CoCuSn6 (space group R-3), (10-10) surface, 8.8 Å film by DFT (PBEsol) -> work function 4.19 eV
Sn2MnTe4(100) surface (space group C2/m), 13.5 Å thick film by DFT (LDA) -> magnetic moment 0.54 μB per atom
Ti2Ta2Ge3Si5 (space group C2), In substituting for Si (next to 4 Ge, 5 Si, 3 Ta and 2 Ti), 1 in 10 by SevenNet-l3i5 (machine-learned potential) -> energy of substitution 1.36 eV
CsK4CuO2Se (space group P4/mmm), N substituting for O, 1 in 8 by hybrid DFT (HSE06) -> calculated gap between the highest occupied and lowest unoccupied levels 1.689 eV, net spin magnetisation per cell 1 Bohr magnetons, largest local spin magnetic moment μ_spin 0.471 Bohr magnetons